crystal; symmetry; functional; shear elastic modulus [GPa]; Young's modulus of elasticity [GPa]
Be2SeS; I-42d, #122; r²SCAN; 63; 153
Sc4FeSe; Pnma, #62; r²SCAN; 30; 77
Li6Ni2MnSc2VMo4O16; P222, #16; r2SCAN+U; 89; 222
Fe6H; P4/nmm; r²SCAN; 60; 162
Mn3Fe; Immm; r²SCAN; 77; 180
Ba13Nb6Mo10O48; C2, #5; GGA-PBEsol; 110; 277
LuScVFe3; Cmc2_1, #36; r²SCAN; 61; 152
tetragonal W5Si3; -; r²SCAN; 136; 353
Ru3GaGe2; P4/mmm, #123; r²SCAN; 80; 215
Si3B22C4; P1, #1; r²SCAN; 193; 447
Cu3PS4; Pmn21; r²SCAN; 39; 102
Cs2ScInF6; Fm-3m, #225; r²SCAN; 13; 35
FeO(OH)·H2O; P1, #1; r2SCAN+U+rVV10; 32; 83
NaAlTe2; I-42d; r²SCAN; 8; 21
rhombohedral FeF3; -; r2SCAN+U+rVV10; 40; 85.9
Si(SO4)2; R-3, #148; r2SCAN+rVV10; 47.8; 103
Rb12GaGe4TaS18; Cm, #8; r2SCAN+rVV10; 8; 20
SrCa2Cr2O7; Cmcm, #63; r2SCAN+U; 93; 234
Ni11Sb; P-3m1, #164; GGA-PBEsol; 84; 222
LiSrP; P63/mmc; r²SCAN; 40; 93
Ho8Ir24B5; Pm-3m, #221; r²SCAN; 130.2; 332
Fe12V5O26(PO4); C2, #5; r2SCAN+U; 32; 90
double perovskite K2LiAlH6; -; r²SCAN; 27; 63
Ru2TaIn; Fm-3m, #225; r²SCAN; 124; 319